{"compound": "clean Pt(111)", "system": "one impact of a neutral 4 eV Xe atom, polar angle of incidence 45°, impact parameters of 1.34 Å and 1.03 Å with respect to two first-layer Pt atoms, surface temperature 0 K", "method": "r2SCAN molecular dynamics", "remark": "not checked against measurements; one trajectory, not a mean", "kinetic energy of the reflected xenon atom [eV]": 2.09, "E_f/E_i of the scattered Xe [%]": 52.3, "angle of emergence of the backscattered Xe from the normal [degrees]": 50, "Xe scattering angle on reflection (0 = undeflected) [degrees]": 86}